Relaxed structures from a DFT study of interstitial O near the interface of Hf0.5Zr0.5O2/SiO2 on Si(001)

They can include metastable forms and reference structures, such as a clean host or a free molecule. Learned potentials proposed many of the starting structures, and made any amorphous part.

A periodic cell (H4Hf17O131Si122Zr16), relaxed in r2SCAN:
290
Lattice="10.8885 0 0 0 10.8885 0 1.0861 -0.355 38.0228" pbc="T T T"
O 2.861 2.726 0.145
O 8.325 8.11 0.204
Si 4.037 3.855 0.289
Si 9.466 9.269 0.265
Si 1.597 1.73 0.414
Si 2.012 7.047 0.381
Si 4.114 9.385 0.419
Si 7.209 6.967 0.5
Si 7.517 1.797 0.568
Si 9.19 3.575 0.603
Si 0.249 8.146 1.542
Si 2.833 0.048 1.611
Si 8.489 0.018 1.716
Si 5.681 2.779 1.653
Si 3.034 5.459 1.724
Si 5.641 8.191 1.746
Si 8.317 5.379 1.798
Si 0.108 2.759 1.854
Si 4.279 1.372 2.974
Si 9.794 6.789 2.997
Si 1.539 9.526 2.999
Si 7.042 9.568 3.049
Si 1.568 4.151 3.073
Si 4.351 6.798 3.131
Si 9.791 1.289 3.196
Si 6.935 4.097 3.16
Si 5.635 0.02 4.384
Si 2.936 2.729 4.376
Si 8.356 2.699 4.443
Si 0.22 5.482 4.442
Si 2.919 8.182 4.388
Si 8.412 8.158 4.37
Si 5.653 5.459 4.536
Si 0.264 10.829 4.494
Si 1.616 1.363 5.79
Si 6.988 1.354 5.784
Si 4.259 4.07 5.803
Si 9.74 4.083 5.778
Si 1.575 6.836 5.784
Si 7.067 6.827 5.806
Si 4.293 9.534 5.766
Si 9.743 9.488 5.797
Si 8.367 -0.015 7.114
Si 0.221 2.717 7.133
Si 5.644 2.719 7.142
Si 2.915 5.457 7.134
Si 5.669 8.18 7.139
Si 2.958 0.007 7.164
Si 8.399 5.439 7.168
Si 0.212 8.148 7.168
Si 9.725 1.346 8.476
Si 4.322 1.368 8.529
Si 1.567 4.102 8.496
Si 7.007 4.07 8.505
Si 4.3 6.792 8.489
Si 9.751 6.796 8.544
Si 1.578 9.515 8.506
Si 7.035 9.535 8.508
Si 11.06 -0.035 9.835
Si 2.959 2.77 9.843
Si 5.701 0.011 9.875
Si 8.359 2.69 9.855
Si 5.651 5.433 9.865
Si 11.103 5.428 9.892
Si 2.959 8.157 9.858
Si 8.373 8.166 9.886
Si 1.566 1.364 11.08
Si 9.691 4.066 11.206
Si 1.591 6.803 11.226
Si 6.989 6.804 11.227
Si 4.363 9.51 11.197
Si 7.042 1.34 11.293
Si 4.32 4.092 11.279
Si 9.713 9.523 11.28
Si 2.964 0.047 12.395
Si 11.074 2.642 12.45
Si 8.333 5.442 12.575
Si 2.969 5.499 12.62
Si 5.691 8.171 12.646
Si 11.117 8.156 12.589
Si 8.34 -0.054 12.717
Si 5.687 2.711 12.654
Si 1.547 4.016 13.74
Si 1.67 9.588 13.769
Si 4.298 1.263 13.898
Si 9.798 1.314 13.948
Si 9.73 6.79 13.927
Si 7.005 4.11 14.036
Si 4.253 6.915 14.057
Si 7.021 9.46 14.184
Si 2.667 2.461 15.046
Si 10.933 5.165 15.072
Si 0.566 0.167 15.193
Si 8.719 2.957 15.192
Si 5.841 5.759 15.322
Si 3.284 8.766 15.25
Si 5.106 10.384 15.253
Si 8.263 7.807 15.489
O 1.594 1.365 15.626
O 9.835 4.076 15.717
O 7.069 6.736 15.775
H 0.807 5.839 16.147
O 3.21 3.228 16.374
O 8.127 2.166 16.5
H 5.365 -0.038 16.645
O 11.202 10.231 16.595
O 5.082 5.444 16.73
O 2.504 8.66 16.723
O 8.941 8.013 16.979
Si 1.284 9.346 17.576
O 1.095 3.893 17.829
Si 2.649 3.321 17.887
O 6.504 3.633 17.878
Si 7.824 2.711 17.993
Si 5.304 4.689 18.134
O 10.055 5.85 18.06
Si 9.808 7.457 18.249
O 11.243 8.2 18.241
Si 10.547 4.364 18.45
O 9.248 3.393 18.452
O 2.683 1.869 18.562
O 3.821 4.195 18.619
O 1.931 10.253 18.749
O 7.371 1.55 18.987
O 5.901 5.626 19.309
Si 2.056 0.769 19.556
O 8.999 7.748 19.653
O 0.568 1.33 19.915
O 6.646 10.136 20.005
O 11.01 4.332 20.076
Si 7.508 0.611 20.288
O 9.114 0.362 20.435
O 10.96 5.717 20.578
Si 6.415 5.285 20.814
O 2.93 0.617 20.899
O 7.9 4.688 21.013
Si 10.375 1.122 21.081
Si 9.208 8.082 21.241
Hf 5.994 8.876 21.351
O 5.349 4.235 21.489
O 6.39 6.757 21.517
O 10.414 9.034 21.516
O 7.063 1.273 21.681
O 3.293 5.806 21.713
Zr 9.802 4.635 21.818
O 10.04 2.502 21.928
O 4.145 8.292 21.95
O 7.872 8.696 22.055
O 2.912 3.185 22.188
Si 3.941 4.415 22.238
O 9.343 6.736 22.196
O 1.554 7.729 22.206
O 11.007 0.345 22.364
Si 3.023 7.224 22.426
O 5.379 10.353 22.615
Hf 3.175 1.097 22.807
Zr 0.68 9.283 23.139
O 11.344 4.847 23.215
O 2.566 10.029 23.32
Zr 7.593 6.723 23.396
Hf 6.592 0.906 23.584
O 4.916 2.004 23.634
O 1.615 1.872 23.758
O 3.87 4.64 23.899
O 8.89 4.917 23.935
O 6.488 5.082 23.864
Hf 10.442 1.619 23.965
O 8.416 2.015 24.04
O 3.342 7.239 24.101
O 5.874 7.677 24.1
Hf 1.881 3.872 24.232
Zr 4.424 9.257 24.173
O 11.482 7.877 24.724
O 10.629 -0.194 24.785
Zr 10.444 6.067 24.8
O 8.732 7.51 24.874
O 6.264 10.195 24.924
Hf 5.046 5.98 25.038
O 3.729 0.368 25.118
Zr 7.538 3.666 25.059
O 11.008 3.119 25.309
O 1.406 5.514 25.536
O 6.597 1.721 25.599
Zr 4.56 2.253 25.807
O 2.717 3.056 25.968
O 5.606 4.075 25.968
Hf 2.156 7.358 26.07
O 3.717 8.801 26.096
O 6.712 6.316 26.375
O 3.78 6.079 26.573
O 8.638 9.78 26.602
O 9.79 6.021 26.679
Zr 6.833 -0.22 26.814
Hf 10.54 10.484 26.829
O 1.47 0.823 26.922
Hf 8.306 7.618 26.87
O 1.269 9.155 26.935
O 8.008 3.779 26.97
Zr 3.032 10.506 26.979
O 9.942 1.507 27.119
Hf 0.926 2.759 27.21
O 4.731 0.895 27.414
O 6.522 8.822 27.635
Zr 6.497 4.948 27.943
O 1.898 6.906 28.114
O 9.955 7.94 28.136
O 7.297 1.156 28.253
O 10.396 3.95 28.279
O 2.241 3.787 28.402
Hf 8.882 2.536 28.466
O 4.906 3.652 28.465
Zr 3.35 5.499 28.562
O 8.02 6.194 28.623
Hf 9.953 5.883 28.845
O 5.211 6.417 28.928
O 10.61 10.363 28.932
O 2.773 9.729 28.962
Zr 11.707 8.54 29.064
Zr 5.615 1.896 29.275
O 0.907 1.889 29.436
O 7.29 3.489 29.479
Hf 5.774 8.345 29.468
O 5.417 10.483 29.732
O 3.73 1.515 29.962
O 11.079 6.945 30.216
Hf 2.351 2.971 30.286
O 9.25 1.903 30.36
O 2.922 5.104 30.461
O 7.378 8.206 30.465
Hf 3.615 10.377 30.603
Zr 10.881 0.509 30.67
O 9.537 4.7 30.818
O 4.415 8.483 30.98
O 0.896 9.382 30.986
O 5.831 2.538 31.333
Zr 7.911 3.27 31.495
O 1.972 0.879 31.687
O 1.038 3.705 31.724
Si 10.568 4.526 32.04
Si 7.706 8.429 32.03
O 3.481 3.37 32.172
O 7.074 4.98 32.163
Hf 11.159 7.88 32.233
O 2.391 7.231 32.347
O 9.168 7.874 32.3
O 9.875 0.135 32.392
O 7.459 9.982 32.383
Si 4.825 2.613 32.613
Zr 2.507 5.193 32.56
O 7.784 1.729 32.733
O 11.215 5.831 32.725
O 3.213 9.853 32.782
O 6.501 7.629 32.868
Si 8.395 0.268 33.019
O 4.277 1.125 32.995
Hf 4.056 7.972 33.043
Si 2.758 0.492 33.079
O 9.757 3.61 33.15
O 4.731 5.971 33.053
Si 6.378 5.975 33.194
O 5.436 3.34 33.941
O 11.199 8.734 34.025
O 1.93 0.793 34.399
O 2.432 5.226 34.524
O 8.237 0.075 34.639
O 7.189 5.855 34.605
Si 9.982 3.451 34.809
O 3.411 7.645 34.908
O 11.507 2.896 35.152
O 8.79 2.519 35.341
O 9.26 7.48 35.338
O 3.482 2.562 35.421
O 9.64 4.924 35.371
Si 1.955 1.969 35.525
Si 5.109 2.82 35.467
Si 2.443 6.485 35.54
Si 10.755 8.157 35.455
Si 7.804 1.259 35.65
O 6.194 1.594 35.62
Si 8.49 6.072 35.565
O 11.824 7.004 35.838
O 5.437 3.828 36.709
O 10.803 9.245 36.694
O 1.865 1.279 36.992
O 2.877 5.904 36.997
O 8.158 0.794 37.147
O 7.872 6 37.066
H 5.852 9.6 37.232
H 10.764 3.643 37.298
O 4.118 7.894 37.969

A periodic cell (H4Hf17O131Si122Zr16), relaxed in r2SCAN:
290
Lattice="10.8885 0 0 0 10.8885 0 1.0861 -0.355 38.0228" pbc="T T T"
O 2.859 2.74 0.139
O 8.325 8.123 0.194
Si 4.038 3.866 0.283
Si 9.468 9.28 0.258
Si 1.599 1.741 0.415
Si 2.015 7.061 0.379
Si 4.114 9.4 0.419
Si 7.211 6.979 0.496
Si 7.518 1.81 0.57
Si 9.191 3.59 0.602
Si 0.251 8.162 1.541
Si 2.836 0.064 1.614
Si 8.494 0.032 1.714
Si 5.682 2.795 1.652
Si 3.039 5.475 1.722
Si 5.644 8.206 1.742
Si 8.32 5.396 1.798
Si 0.111 2.776 1.852
Si 4.281 1.392 2.978
Si 9.796 6.808 2.999
Si 1.539 9.544 3
Si 7.044 9.585 3.047
Si 1.57 4.17 3.072
Si 4.353 6.816 3.131
Si 9.793 1.307 3.195
Si 6.936 4.116 3.16
Si 5.64 0.04 4.386
Si 8.359 2.719 4.444
Si 2.939 2.752 4.38
Si 0.225 5.504 4.444
Si 2.922 8.202 4.389
Si 8.415 8.18 4.372
Si 0.267 -0.038 4.496
Si 5.656 5.481 4.538
Si 1.617 1.386 5.794
Si 6.991 1.376 5.788
Si 4.261 4.095 5.807
Si 9.743 4.105 5.78
Si 1.579 6.859 5.788
Si 7.069 6.851 5.81
Si 9.745 9.513 5.801
Si 4.295 9.557 5.768
Si 8.372 0.011 7.122
Si 0.224 2.743 7.139
Si 5.647 2.745 7.146
Si 2.921 5.486 7.142
Si 5.672 8.206 7.145
Si 2.962 0.032 7.167
Si 8.403 5.464 7.171
Si 0.216 8.174 7.171
Si 4.324 1.395 8.534
Si 9.727 1.376 8.486
Si 1.571 4.13 8.502
Si 7.01 4.098 8.508
Si 4.305 6.824 8.502
Si 9.755 6.823 8.547
Si 1.58 9.544 8.509
Si 7.038 9.562 8.514
Si 11.067 -0.005 9.842
Si 2.964 2.8 9.85
Si 5.704 0.041 9.881
Si 8.359 2.723 9.865
Si 5.659 5.462 9.874
Si 11.108 5.458 9.898
Si 2.961 8.195 9.869
Si 8.378 8.193 9.891
Si 1.571 1.397 11.09
Si 9.694 4.1 11.214
Si 1.595 6.836 11.233
Si 7 6.831 11.239
Si 4.364 9.552 11.212
Si 7.038 1.375 11.302
Si 4.327 4.121 11.287
Si 9.716 9.553 11.283
Si 2.977 0.102 12.419
Si 11.072 2.673 12.456
Si 2.975 5.531 12.622
Si 8.349 5.478 12.597
Si 5.691 8.199 12.647
Si 11.12 8.19 12.597
Si 8.341 -0.021 12.715
Si 5.689 2.746 12.675
Si 1.542 4.058 13.736
Si 1.678 9.624 13.766
Si 4.29 1.328 13.949
Si 9.793 1.343 13.954
Si 9.743 6.833 13.956
Si 7.022 4.138 14.054
Si 4.264 6.937 14.064
Si 7.013 9.498 14.176
Si 2.638 2.532 15.09
Si 10.95 5.202 15.097
Si 0.569 0.201 15.187
Si 8.737 2.987 15.218
Si 3.29 8.79 15.241
Si 5.856 5.786 15.334
Si 5.105 10.418 15.261
Si 8.25 7.865 15.487
O 1.579 1.407 15.632
O 9.856 4.104 15.705
O 7.069 6.782 15.792
H 0.852 5.831 16.177
O 3.075 3.335 16.434
O 8.184 2.219 16.552
O 11.214 10.266 16.589
H 5.378 -0.037 16.661
O 5.105 5.44 16.74
O 2.504 8.667 16.707
O 8.915 8.126 16.976
Si 1.302 9.381 17.559
O 6.497 3.615 17.918
Si 7.869 2.765 18.044
Si 2.6 3.398 17.98
O 10.035 5.946 18.008
O 1.078 4.002 18.084
Si 5.311 4.691 18.148
Si 9.799 7.538 18.217
O 11.237 8.27 18.241
O 9.243 3.505 18.533
O 2.681 1.922 18.61
O 3.832 4.231 18.66
Si 10.519 4.531 18.657
O 1.99 10.283 18.712
O 7.447 1.566 19.015
O 5.916 5.629 19.323
Si 2.081 0.773 19.559
O 9.026 7.787 19.654
O 0.577 1.28 19.929
O 6.654 10.12 19.981
O 10.759 4.788 20.229
Si 7.536 0.578 20.276
O 9.131 0.256 20.431
Si 6.376 5.237 20.829
O 2.945 0.594 20.909
Si 10.374 1.046 21.07
O 7.826 4.578 21.066
O 1.874 7.881 21.191
Si 9.211 8.027 21.251
Hf 6.026 8.849 21.328
O 5.303 4.18 21.475
O 6.389 6.711 21.532
O 10.406 8.958 21.639
O 7.109 1.221 21.686
O 3.284 5.758 21.713
Zr 9.719 4.492 21.822
O 10.004 2.43 21.898
O 4.231 8.249 22.029
O 9.322 6.618 22.097
O 7.877 8.639 22.066
O 2.875 3.141 22.208
Si 3.909 4.37 22.242
Si 2.989 7.226 22.31
O 10.992 0.313 22.38
O 1.303 7.393 22.526
O 5.396 10.317 22.6
Hf 3.156 1.043 22.823
O 11.279 4.752 23.188
Zr 11.507 9.316 23.246
O 2.534 9.928 23.292
Zr 7.587 6.657 23.385
Hf 6.584 0.872 23.574
O 4.904 1.966 23.61
O 1.589 1.817 23.765
O 6.453 5.028 23.848
O 3.845 4.59 23.904
Hf 10.42 1.591 23.978
O 8.41 2.003 24.04
O 8.85 4.895 23.975
O 3.33 7.224 24.055
O 5.898 7.623 24.14
Zr 4.438 9.176 24.136
Hf 1.856 3.83 24.213
Zr 10.434 6.022 24.794
O 8.744 7.48 24.842
O 11.45 7.859 24.78
O 10.612 10.647 24.785
O 6.257 10.164 24.915
Hf 5.023 5.94 25.017
O 3.692 0.334 25.071
Zr 7.507 3.64 25.072
O 10.991 3.085 25.313
O 1.408 5.485 25.49
O 6.581 1.69 25.584
Zr 4.539 2.22 25.773
O 2.695 3.015 25.957
O 5.58 4.037 25.974
Hf 2.16 7.329 26.056
O 3.714 8.769 26.075
O 6.725 6.259 26.357
O 3.774 6.049 26.565
O 8.624 9.754 26.585
O 9.784 5.981 26.666
Zr 6.816 -0.251 26.803
Hf 8.302 7.586 26.841
O 1.451 0.785 26.908
O 1.272 9.131 26.933
Hf 10.523 10.44 26.861
Zr 3.023 10.474 26.949
O 7.993 3.745 26.978
O 9.928 1.467 27.114
Hf 0.923 2.721 27.211
O 4.711 0.872 27.386
O 6.518 8.785 27.617
Zr 6.495 4.928 27.948
O 1.889 6.872 28.099
O 9.962 7.921 28.101
O 7.283 1.132 28.242
O 10.389 3.919 28.272
O 2.237 3.761 28.393
Hf 8.874 2.505 28.462
O 4.899 3.646 28.489
Zr 3.35 5.471 28.557
O 8.021 6.178 28.615
Hf 9.952 5.858 28.829
O 5.208 6.401 28.921
O 2.772 9.703 28.945
O 10.602 10.333 28.938
Zr 11.715 8.509 29.055
Zr 5.608 1.877 29.269
O 0.907 1.86 29.428
O 7.29 3.464 29.479
Hf 5.774 8.329 29.459
O 5.408 10.462 29.71
O 3.726 1.493 29.957
O 11.07 6.926 30.202
Hf 2.348 2.952 30.281
O 9.25 1.875 30.356
O 2.906 5.088 30.453
O 7.38 8.202 30.457
Hf 3.605 10.353 30.589
Zr 10.882 0.488 30.675
O 9.54 4.677 30.808
O 4.413 8.466 30.97
O 0.907 9.36 30.977
O 5.833 2.511 31.328
Zr 7.912 3.25 31.492
O 1.969 0.863 31.684
O 1.038 3.68 31.722
Si 10.569 4.507 32.032
Si 7.708 8.414 32.023
O 3.487 3.356 32.158
O 7.073 4.961 32.157
Hf 11.162 7.862 32.228
O 2.393 7.213 32.339
O 9.171 7.857 32.289
O 9.878 0.117 32.395
O 7.462 9.965 32.388
Si 4.827 2.596 32.608
Zr 2.509 5.175 32.56
O 7.787 1.711 32.731
O 11.218 5.813 32.712
O 3.213 9.838 32.773
O 6.502 7.611 32.855
Si 8.397 0.252 33.024
O 4.275 1.111 32.995
O 4.732 5.955 33.048
Hf 4.058 7.957 33.035
Si 2.758 0.476 33.076
O 9.755 3.598 33.145
Si 6.379 5.958 33.189
O 5.437 3.328 33.933
O 11.2 8.722 34.014
O 1.933 0.781 34.397
O 2.431 5.221 34.522
O 8.238 0.066 34.644
O 7.192 5.845 34.599
Si 9.982 3.444 34.805
O 3.411 7.64 34.898
O 11.508 2.886 35.144
O 8.788 2.514 35.335
O 9.262 7.475 35.328
O 3.482 2.556 35.412
O 9.641 4.918 35.363
Si 10.755 8.153 35.449
Si 1.956 1.961 35.522
Si 5.109 2.815 35.463
Si 2.444 6.482 35.538
O 6.193 1.588 35.617
Si 8.492 6.068 35.561
Si 7.804 1.254 35.651
O 11.824 7.001 35.832
O 5.438 3.829 36.7
O 10.806 9.246 36.682
O 1.868 1.278 36.991
O 2.882 5.912 36.996
O 7.876 6.003 37.063
O 8.158 0.8 37.151
H 5.849 9.617 37.231
H 10.763 3.657 37.294
O 4.118 7.91 37.964

A periodic cell (H4Hf17O131Si122Zr16), relaxed in r2SCAN:
290
Lattice="10.8885 0 0 0 10.8885 0 1.0861 -0.355 38.0228" pbc="T T T"
O 2.885 2.763 0.231
Si 9.502 9.29 0.232
Si 4.069 3.882 0.266
Si 2.047 7.064 0.344
O 8.354 8.144 0.275
Si 1.623 1.752 0.407
Si 4.153 9.419 0.404
Si 7.553 1.818 0.535
Si 7.241 6.983 0.478
Si 9.231 3.604 0.584
Si 0.285 8.166 1.545
Si 2.872 0.076 1.622
Si 8.525 0.046 1.716
Si 5.72 2.803 1.657
Si 3.065 5.487 1.732
Si 5.674 8.217 1.745
Si 8.354 5.398 1.802
Si 0.131 2.785 1.864
Si 4.314 1.403 2.971
Si 9.826 6.815 2.988
Si 1.568 9.552 2.992
Si 7.076 9.595 3.037
Si 1.598 4.177 3.063
Si 4.377 6.831 3.124
Si 9.814 1.318 3.198
Si 6.966 4.124 3.159
Si 5.669 0.049 4.391
Si 2.966 2.758 4.388
Si 0.248 5.507 4.449
Si 2.946 8.213 4.399
Si 8.441 8.185 4.377
Si 0.292 -0.034 4.499
Si 8.382 2.729 4.46
Si 5.678 5.487 4.539
Si 1.637 1.391 5.791
Si 7.014 1.381 5.791
Si 4.286 4.103 5.807
Si 9.768 4.112 5.783
Si 1.603 6.863 5.786
Si 7.09 6.855 5.805
Si 9.771 9.517 5.799
Si 4.321 9.566 5.766
Si 8.395 0.013 7.133
Si 2.982 0.036 7.175
Si 0.245 2.744 7.151
Si 5.667 2.749 7.157
Si 2.942 5.489 7.154
Si 8.422 5.468 7.179
Si 0.237 8.176 7.179
Si 5.693 8.209 7.153
Si 4.34 1.398 8.534
Si 9.745 1.379 8.492
Si 1.591 4.131 8.505
Si 7.03 4.101 8.512
Si 4.327 6.828 8.505
Si 9.773 6.825 8.546
Si 1.599 9.548 8.509
Si 7.056 9.563 8.515
Si 5.721 0.044 9.89
Si 11.083 -0.005 9.858
Si 8.374 2.723 9.885
Si 2.979 2.798 9.864
Si 5.678 5.461 9.89
Si 11.123 5.456 9.907
Si 2.977 8.199 9.88
Si 8.395 8.19 9.9
Si 1.586 1.396 11.099
Si 9.71 4.103 11.223
Si 1.609 6.835 11.23
Si 7.022 6.831 11.244
Si 4.383 9.553 11.211
Si 7.047 1.375 11.313
Si 4.345 4.113 11.293
Si 9.726 9.551 11.286
Si 2.996 0.106 12.443
Si 11.081 2.666 12.485
Si 2.987 5.525 12.625
Si 8.365 5.475 12.629
Si 11.124 8.177 12.608
Si 8.344 -0.031 12.731
Si 5.7 2.744 12.706
Si 5.711 8.2 12.656
Si 1.549 4.069 13.735
Si 1.695 9.605 13.745
Si 4.301 1.326 13.982
Si 9.795 1.325 13.959
Si 9.756 6.832 13.978
Si 4.282 6.931 14.041
Si 7.033 4.138 14.07
Si 7.012 9.495 14.188
Si 2.629 2.547 15.125
Si 10.975 5.205 15.14
Si 0.577 0.166 15.203
Si 3.288 8.755 15.246
Si 8.738 2.966 15.267
Si 5.107 10.41 15.301
Si 5.852 5.785 15.38
Si 8.262 7.872 15.528
O 1.568 1.396 15.569
O 9.879 4.081 15.65
O 7.077 6.783 15.777
H 0.906 5.826 16.195
O 3.001 3.349 16.457
O 8.152 2.2 16.554
O 2.462 8.536 16.644
O 11.258 10.212 16.566
H 5.404 -0.056 16.696
O 5.041 5.462 16.73
O 8.937 8.185 16.964
Si 1.344 9.331 17.574
O 6.418 3.612 17.803
O 10.031 5.992 17.896
Si 2.511 3.402 18.031
Si 7.8 2.785 18.065
O 0.999 4.024 18.069
Si 5.254 4.684 18.158
Si 9.789 7.559 18.249
O 11.242 8.282 18.27
O 9.145 3.627 18.407
O 2.57 1.919 18.61
O 3.768 4.236 18.646
O 2.188 10.238 18.581
Si 10.446 4.596 18.673
O 7.342 1.581 18.987
O 5.887 5.622 19.288
Si 2.051 0.686 19.539
O 8.982 7.779 19.627
O 11.362 0.904 19.735
O 6.414 10.118 19.863
O 8.987 -0.001 20.178
Si 7.426 0.47 20.181
O 10.69 4.945 20.2
Si 10.146 0.967 20.803
Si 6.312 5.246 20.83
O 2.887 0.565 20.884
O 9.562 2.455 20.918
O 7.738 4.57 21.039
Si 9.153 8.049 21.25
Hf 5.882 8.839 21.314
O 5.217 4.187 21.414
O 6.322 6.71 21.516
O 7.132 1.09 21.631
O 10.323 9.037 21.571
Zr 9.644 4.281 21.75
O 3.2 5.756 21.717
O 7.793 8.633 22.029
O 9.301 6.626 22.057
O 1.561 7.888 22.13
O 4.212 8.306 22.092
O 2.845 3.092 22.168
Si 3.84 4.349 22.217
O 10.71 0.515 22.275
O 5.282 10.42 22.597
Si 2.305 6.65 22.744
Hf 3.233 1.041 22.811
O 10.972 3.33 22.935
Zr 11.525 9.36 23.137
O 1.124 5.587 23.236
Zr 7.59 6.669 23.339
O 2.514 10.044 23.319
Hf 6.612 0.852 23.533
O 4.964 2.015 23.599
O 6.516 5.006 23.849
O 1.73 1.68 23.911
O 8.462 2.086 23.899
O 3.836 4.529 23.884
O 8.972 4.929 23.913
Hf 10.486 1.65 23.98
Zr 4.355 9.096 23.987
O 3.184 7.069 24.148
O 5.839 7.551 24.135
Hf 1.743 3.778 24.186
O 11.489 7.907 24.713
Zr 10.452 6.131 24.799
O 8.718 7.504 24.831
O 6.398 10.134 24.825
O 10.692 10.641 24.781
Zr 7.58 3.64 25.03
Hf 5.009 5.884 25
O 3.823 0.331 25.093
O 11.033 3.119 25.417
O 6.661 1.691 25.54
Zr 4.553 2.248 25.708
O 1.299 5.479 25.717
O 2.732 3.057 25.961
O 5.638 4.03 25.974
O 3.693 8.748 26.008
Hf 2.154 7.305 26.094
O 6.722 6.284 26.375
O 3.806 6.031 26.598
O 8.664 9.761 26.598
Zr 6.848 -0.229 26.704
O 9.734 6.036 26.671
Hf 8.296 7.612 26.831
Hf 10.576 10.453 26.794
O 1.513 0.792 26.939
O 1.288 9.12 26.949
Zr 3.086 10.469 26.888
O 8.033 3.753 26.965
O 9.978 1.472 27.113
Hf 0.994 2.742 27.227
O 4.756 0.913 27.384
O 6.519 8.825 27.607
Zr 6.522 4.939 27.919
O 9.987 7.928 28.122
O 7.314 1.136 28.212
O 1.954 6.904 28.183
O 10.415 3.937 28.298
Hf 8.902 2.507 28.42
O 2.282 3.781 28.445
O 4.931 3.676 28.513
Zr 3.4 5.495 28.568
O 8.03 6.179 28.644
Hf 9.961 5.881 28.803
O 5.241 6.429 28.948
O 2.826 9.703 28.926
O 10.639 10.351 28.942
Zr 0.852 8.532 29.041
Zr 5.636 1.872 29.211
Hf 5.812 8.355 29.437
O 0.945 1.877 29.472
O 7.314 3.452 29.474
O 5.43 10.471 29.732
O 3.763 1.499 29.98
O 11.066 6.948 30.233
Hf 2.398 2.956 30.298
O 9.262 1.872 30.354
O 2.963 5.098 30.503
O 7.419 8.239 30.456
Zr 10.9 0.499 30.645
Hf 3.618 10.36 30.564
O 9.552 4.667 30.855
O 4.45 8.472 30.989
O 0.971 9.374 30.983
O 5.868 2.502 31.339
Zr 7.936 3.239 31.445
O 2.018 0.87 31.713
O 1.076 3.695 31.747
Si 7.736 8.442 32.017
Si 10.601 4.511 32.052
O 3.516 3.355 32.208
O 7.115 4.953 32.18
Hf 11.184 7.864 32.174
O 9.194 7.894 32.33
O 9.913 0.114 32.405
O 2.416 7.226 32.361
O 7.475 9.986 32.413
Zr 2.533 5.185 32.532
Si 4.869 2.598 32.607
O 11.24 5.823 32.739
O 7.835 1.741 32.783
O 3.27 9.847 32.817
O 6.539 7.62 32.856
Si 8.435 0.268 33.013
Hf 4.099 7.969 32.994
Si 2.812 0.484 33.085
O 4.322 1.137 33.082
O 4.771 5.962 33.071
O 9.823 3.596 33.195
Si 6.415 5.97 33.174
O 5.479 3.342 33.947
O 11.259 8.712 34.017
O 1.981 0.792 34.42
O 2.456 5.211 34.54
O 7.232 5.864 34.608
O 8.288 0.071 34.656
Si 10.03 3.452 34.821
O 3.468 7.65 34.923
O 11.548 2.898 35.22
O 8.852 2.524 35.414
Si 5.15 2.821 35.446
O 9.681 4.917 35.422
O 9.316 7.478 35.385
Si 10.818 8.145 35.427
Si 1.999 1.971 35.519
O 3.528 2.563 35.495
Si 8.534 6.072 35.543
Si 2.495 6.49 35.505
Si 7.85 1.263 35.632
O 6.241 1.609 35.665
O 11.889 7.026 35.903
O 5.472 3.836 36.715
O 10.835 9.255 36.686
O 1.901 1.282 37.012
O 2.935 5.904 36.995
O 7.906 6.016 37.069
O 8.179 0.783 37.158
H 5.886 9.635 37.221
H 10.849 3.709 37.313
O 4.148 7.928 38.004
